With r2SCAN meta-GGA, we obtain for TiAl [P4/mmm] (L10 structure, in compression along [001], other stresses relaxed) a Ti–Ti bond length (most elongated bond, 10% compressive strain) of 2.924 angstrom.